DFT results

Calculations on the aqueous conversion of [NiF2(OH)(H2O)3]⁻ (distorted octahedral, triplet) to [NiF2(OH)(H2O)]⁻ (tetrahedral, triplet) (atom balance closed with H2O(liq)) with r2SCAN-D4/SMD//B3LYP-D4 with no outer waters (remark: not checked against measurements) yield a ΔG⦵ at 25 °C of 21.6 kJ/mol. Calculations on butylphosphonic acid adsorbed on Cu (111), bare (1.48 nm² supercell, gas pressure 10 Pa) with transition-state theory on rev-vdW-DF2//r2SCAN+rVV10 (remark: this method missed its lab check on desorption) yield a log10(θ) at adsorption-desorption equilibrium for the intact molecule, 250 °C, reactions ignored of -4.9. Calculations on scandium substituting for indium (Sc_{In}) in bixbyite indium oxide (charge +1, spin 1/2, on the In site with 6 O at a mean 2.19 Å, about C1 symmetry, nucleus: Sc with 6 O at 2.06 to 2.21 Å, part of the defect, 2.19 Å from the atom with the most spin) with r2SCAN on HSE06 geometries (remark: not checked against measurements) yield a C_Q(⁴⁵Sc) of -20.2 MHz. Calculations on theta-tantalum nitride [P-6m2, #187] (r2SCAN-optimized geometry) with HSE06 + Boltzmann transport with a constant mean free path (remark: not checked against measurements; its Fermi surface is small, so slight doping could change this greatly) yield a relative resistivity change in a transverse magnetic field (orbital effect, averaged over three axes, B times mean free path of 100 T nm) of 2.0 %, a relative resistivity change in a transverse magnetic field (orbital effect, averaged over three axes, B times mean free path of 1000 T nm) of 160 %, a longitudinal orbital MR (three-axis average, field × mean free path = 100 T nm) of 0.036 % and a longitudinal orbital MR (three-axis average, field × mean free path = 1000 T nm) of 0.70 %.